Computed values

Q: What does r2SCAN give for cubic Laves phase LuCo2(331)?
A: The work function is 3.35 eV.

Q: What does r2SCAN give for the (10-12) surface of Rb2KAg9Au6 [P6/mmm]?
A: The work function is 3.52 eV.